{"formula": "MgSbSeSI", "sg": "No. 12", "xc": "vdW-DF", "alloy formation enthalpy from the C2/m parent compounds MgSbSe2I and MgSbS2I [meV/atom]": 1.252}